* Si0.5Ge0.5(100)-(2×1) with its dimer atoms each bearing one F, etch step (*Ge)SiF3 + *Ge-F → *Ge + *Ge + SiF4(g) (SiF4 leaving, with a neighbour's F; once the site has reacted with 2 F2), initial Si site coordination: 3 F at 1.56/1.59/1.59 Å + 1 Ge at 2.36 Å, A_cell = 1.22 nm²: HSE06-D3(BJ)//r²SCAN+rVV10 (remark: not checked against measurements; one random arrangement of the alloy) reaction energy (to the adsorbed products, before desorption) -0.73 eV
* Cl-terminated Si(100)-(2×1) (one Cl per dimer atom), etch step (*Si)2(*SiCl)Si• + FNO(g) → (*Si)2(*SiCl)SiF + NO(g) (the dangling bond taking F from FNO), 1.18 nm² slab model: HSE06-D3(BJ)//r²SCAN+rVV10 with a CCSD(T) cluster correction (remark: not checked against measurements) reaction energy (from the separated reactants to the separated products) -3.20 eV
* non-crystalline Si3N4 with 4.3 surface NH2 and 4.3 surface NH per square nanometer, reaction N-H* + Ru(tmm)(CO)3 → N-Ru(CO)3(tmm·H)* (Ru(tmm)(CO)3 = tricarbonyl(trimethylenemethane)ruthenium) at a full inhibitor layer of dichlorodimethylsilane (bound by SiMe2Cl2 + H* → SiC2H6Cl* + HCl; 2.6 per nm²), less one molecule per cell,, slab cell with a surface area of 1.16 nm²: r²SCAN+rVV10 (remark: not checked against measurements; its edge-sharing tetrahedra may be unusually reactive; one patch of a glass that a learned potential made; the slab has a lower form) reaction energy (from the separated reactants to the adsorbed products) 0.02 eV
* bare Mo(110), reaction Mo(NMe2)4 → Mo(NMe2)3* + NMe2* (Mo(NMe2)4 = tetrakis(dimethylamido)molybdenum) at a full inhibitor layer of acetic acid (bound by AcOH → C2H3O* + O* + ½ H2; 3.9 per nm²), 1.54 nm² cell: r²SCAN+rVV10 (remark: not checked against measurements; the inhibitors move aside, over an unknown barrier) reaction energy (from the separated reactants to the adsorbed products) -0.47 eV